Computed values

When In2Se2S (I41/amd) is calculated with r²SCAN+rVV10, the average volume per atom is 26.6 Å³ per atom.
When Ni8Cr2O11 (P-1) is calculated with r²SCAN+U, the average volume per atom is 9.5 Å³ per atom.
When ordered Sr0.75Ca0.25Bi3 (Pm, No. 6) is calculated with r²SCAN+rVV10, the average volume per atom is 34.0 Å³ per atom.
When CaPdTl2 (Cmcm, No. 63) is calculated with r²SCAN, the average volume per atom is 24.1 Å³ per atom.
We ran r²SCAN+rVV10 on Cu2GaAlTe4 (I-4, No. 82) and found that its average volume per atom is 27.0 Å³ per atom.
We ran r²SCAN on NaCuTiO3 (C2/m, No. 12) and found that its average volume per atom is 14.6 Å³ per atom.
We ran r²SCAN0 on TlAg7Bi8F32 (P4/mmm, No. 123) and found that its average volume per atom is 15.3 Å³ per atom.
When Re5Pd2 (R-3m, No. 166) is calculated with r²SCAN, the average volume per atom is 14.7 Å³ per atom.
We ran HSE06 on Mg6MnO8 (Cmcm, No. 63) and found that its average volume per atom is 9.7 Å³ per atom.
When Ti2Ga5Ge (P-4m2, No. 115) is calculated with r²SCAN, the average volume per atom is 15.4 Å³ per atom.
We ran r²SCAN+rVV10 on Cs2CaH2F2 (I4/mmm) and found that its average volume per atom is 22.1 Å³ per atom.
When TiNb3Re2B4 (Amm2) is calculated with LDA, the average volume per atom is 11.4 Å³ per atom.